[r²SCAN] LiHf2N (P63/mmc): average volume per atom = 17.2 Å3/atom
[r²SCAN] KPtTl (P4/nmm): heat of formation = -0.23 eV per atom
[r²SCAN] Tl2HgGeTe4 (I-42m): mass density = 7.53 g/cm^3, ΔE vs. competing phases = -5 meV per atom, cohesive energy (E_coh) = 2.45 eV per atom
[r²SCAN+rVV10] CsVCl2F (C2/m): mass density = 3.77 g/cm^3, ΔE vs. competing phases = 21 meV per atom, cohesive energy (E_coh) = 4.26 eV per atom
[HSE06] Na(O2)2 (C2/m): maximum magnetic moment on an individual atom = 0.44 μ_B, saturation magnetic polarisation Js = 0.00 T, energy of the lowest non-ferromagnetic order relative to the ferromagnetic state = -60 meV per magnetic atom
[r²SCAN] Li2P2S6 (C2/m): net magnetization = 0.00 μB/atom
[r²SCAN] Rb2BaOs2O7 (I4/mmm): net magnetization = 0.00 μB/atom
[HSE06] BiOF (Cccm): calculated Eg = 4.49 eV [observed: BiOF (P4/nmm): band gap 3.6 eV (approximate value)]
[r²SCAN+rVV10] CsMg4As3 (P4/mmm): heat of formation = -0.82 eV per atom
[LDA] ZrTa2B6 (P63/mmc), compare: mixture: V0 (LDA) = 9.15 Å3/atom, E_f (LDA) = -0.850 eV per atom
[r²SCAN] BaGeN2 (Cmce): net magnetization = 0.00 μB/atom
[r²SCAN] Li4GeO3(O2) (C2/m): net magnetization = 0.00 μB/atom
[r²SCAN] Mo3P5 (P-6m2): mass density = 5.79 g/cm^3, ΔE vs. competing phases = 10 meV per atom, cohesive energy (E_coh) = 4.81 eV per atom, DOS at EF = 0.13 per eV per atom
[PBEsol, from the elastic constants] B1 ZrC: longitudinal sound velocity vl (polycrystalline average) = 8.30 km/s, polycrystalline transverse sound velocity = 5.03 km/s, Debye temperature θD calculated from elastic constants = 708 K [observed: longitudinal speed of sound 8.24 km/s (298 K), Debye temperature 649 K (calorimetric, per gram-atom basis, average or preferred value, low-temperature heat capacity)]
[r²SCAN+rVV10] CdMn2O8 (P-3m1): average volume per atom = 13.4 Å3/atom
[r²SCAN] Pd3Pt3Sn2Si (P-62m), no spin: rigidity modulus = 50 GPa, E-modulus = 136 GPa
[PBE] AlSiP3 (Pnma): mass density = 2.73 g/cm^3, ΔE vs. competing phases = 9 meV per atom, cohesive energy (E_coh) = 4.02 eV per atom
[r²SCAN] Ni4CdP3 (Imm2): bulk modulus = 160 GPa
[r²SCAN] TaZnAl (Imma): mass density = 10.13 g/cm^3, ΔE vs. competing phases = 10 meV per atom, cohesive energy (E_coh) = 4.67 eV per atom, DOS at EF = 0.10 per eV per atom
[r²SCAN] CsNb3S6 (P-62m): maximum magnetic moment on an individual atom = 0.13 μ_B, saturation magnetic polarisation Js = 0.03 T, magnitude of the spin polarization at the Fermi level = 33 %
[PBE] Ba3ZrTe5 (P63/mcm): average volume per atom = 34.8 Å3/atom
[r²SCAN] GaGe2As (Pmm2): mass density = 5.27 g/cm^3, ΔE vs. competing phases = 16 meV per atom, cohesive energy (E_coh) = 3.58 eV per atom
[PBE] Rb2MnF5 (P4/mmm): mass density = 3.31 g/cm^3, ΔE vs. competing phases = -28 meV per atom, cohesive energy (E_coh) = 4.10 eV per atom
[r²SCAN] FeMoF6 (I4/m): μ_0M (r2SCAN) = 0.19 T